First-principles data

a-SiNH (atomic ratio Si:N:H = 38:27:35, mass density 2.561 g cm⁻³); r²SCAN with HSE06's shift (remark: a learned potential made the glass; this method failed a lab check: refractive index); RI at 633 nm: 2.532
a-Ge0.5S0.34Se0.16; r²SCAN with HSE06's shift (remark: a learned potential made the glass; this method failed a lab check: Tauc gap, between like materials); calculated optical band gap E_g from the Tauc plot: 0.913 eV
a-Ta0.5Ba0.25Bi0.25O1.88; r²SCAN with HSE06's shift (remark: a learned potential made the glass); calculated optical band gap E_g from the Tauc plot: 4.17 eV; RI at 633 nm: 2.068
a-Te0.31Sb0.3S0.24As0.15; r2SCAN meta-GGA (remark: a learned potential made the glass); low-frequency dielectric constant: 32.2
a-Ta0.65Al0.35O2.15; r²SCAN with HSE06's shift (remark: a learned potential made the glass); calculated optical band gap E_g from the Tauc plot: 4.73 eV; RI at 633 nm: 1.994
a-Zn0.51Si0.3W0.19O1.68; r²SCAN with HSE06's shift (remark: a learned potential made the glass); calculated optical band gap E_g from the Tauc plot: 4.45 eV; RI at 633 nm: 1.789
a-Si0.87B0.13Ox; r²SCAN+rVV10 (remark: a learned potential made the glass); mass density ρ_m: 2.155 g/cm3; modulus of elasticity in tension: 61.1 GPa; average cation coordination: 3.86; average distance between bonded atoms: 1.595 Å; formation energy relative to the pure elements: -2.92 eV/atom
a-Ga0.52Ge0.28Si0.2O1.74; r²SCAN with HSE06's shift (remark: a learned potential made the glass); calculated optical band gap E_g from the Tauc plot: 3.98 eV; RI at 633 nm: 1.727
a-Zr0.6La0.4O1.8; r2SCAN meta-GGA (remark: a learned potential made the glass); low-frequency dielectric constant: 24.8
a-Ti0.6Pb0.4O1.6; r²SCAN+rVV10 (remark: a learned potential made the glass); mass density ρ_m: 5.954 g/cm3; modulus of elasticity in tension: 56.2 GPa; average cation coordination: 5.38; average distance between bonded atoms: 2.162 Å; formation energy relative to the pure elements: -2.69 eV/atom
a-Nb0.77Si0.23Ox; r²SCAN with HSE06's shift (remark: a learned potential made the glass); calculated optical band gap E_g from the Tauc plot: 4.26 eV; RI at 633 nm: 1.984
a-Se0.5Sb0.32Te0.12Ge0.06; r²SCAN with HSE06's shift (remark: a learned potential made the glass; this method failed a lab check: Tauc gap, between like materials); calculated optical band gap E_g from the Tauc plot: 1.28 eV